{"formula": "amorphous In2O3", "case": "In atom (bonded to 6 O; 2.69 Å from the defect) at interstitial H (charge -1; as a hydroxyl; nearest metals In at 2.6 Å, In at 2.7 Å, In at 2.8 Å, In at 3.5 Å and In at 3.6 Å)", "xc": "LAK on r2SCAN geometries", "remark": "such values missed their lab check, which had only other elements; a learned potential made the glass; the structure isn't a minimum in HSE06; it may ionize in a larger cell; metals trap two of the electrons, and in HSE06 such forms are almost never as stable as charge +1; includes a lasting rearrangement of the glass; the sign means little, as η is near 1", "C_Q(¹¹⁵In) [MHz]": 153}
{"formula": "excess Ag atom in non-crystalline Zr2Al2O7", "case": "charge state 0, ground-state site in each structural model, averaged over models", "xc": "PBEsol on r2SCAN geometries", "remark": "not checked against measurements; a learned potential made the glass; charge or spin leaves the guest in some cells", "formation energy in the Ag-rich limit (bulk Ag reference) [eV]": 2.86, "solution energy relative to an isolated Ag atom [eV]": -0.23}
{"formula": "ligand-exchange pathway from ReCl5 + SiH(CH3)3 to ReHCl4 + SiCl(CH3)3 in the gas phase", "xc": "ωB97X-D3(BJ)", "length of the reacting Re–Cl bond in the first reactant [angstrom]": 2.29, "Mayer bond order (MBO) of the reactive Re–Cl bond in the first reactant": 1.04, "Hirshfeld charge of Re in the first reactant [e]": 0.46, "d(Si–H) of the reacting bond in the second reactant [angstrom]": 1.49, "MBO of the reacting Si–H bond in reactant 2": 0.94, "Hirshfeld charge of the silicon atom in the second reactant [e]": 0.36}
{"formula": "In-Ga-Zn oxide (amorphous, 2:3:1 metal atomic ratio)", "case": "O atom (bonded to 1 Ga and 2 Zn; 3.96 Å from the defect) at an O vacancy (charge +2; the missing O was bonded to 1 In and 2 Ga; nearest metals Ga at 2.0 Å, In at 2.0 Å, Ga at 3.0 Å, Ga at 3.1 Å and Ga at 3.5 Å)", "xc": "r²SCAN", "remark": "such values missed their lab check; a learned potential made the glass", "¹⁷O quadrupolar coupling constant C_Q [MHz]": 4.55, "η (EFG)": 0.66}